DFT results

HSE06 on r2SCAN geometries gives an In atom (bonded to 5 O; to 6 O without the defect; 2.37 Å from the defect) at an O vacancy (charge 0; the missing O was bonded to 3 In and 1 Ga; nearest metals In at 1.5 Å, In at 2.4 Å, Ga at 2.5 Å, In at 2.6 Å and In at 2.8 Å) in amorphous In-Ga oxide (In:Ga = 3:1) (remark: such values missed their lab check, which had only other elements; a learned potential made the glass; it may ionize in a larger cell; includes a lasting rearrangement of the glass) a quadrupole coupling C_Q of ¹¹⁵In of 223 MHz.

HSE06 on r2SCAN geometries predicts that an In atom (bonded to 5 O; 2.34 Å from the defect) at an O vacancy (charge 0; the missing O was bonded to 3 In; nearest metals In at 2.3 Å, In at 2.3 Å, In at 2.4 Å, In at 2.8 Å and In at 3.2 Å) in amorphous In-Zn oxide (In:Zn = 5:1) (remark: such values missed their lab check, which had only other elements; a learned potential made the glass) has a quadrupole coupling C_Q of ¹¹⁵In of 195 MHz.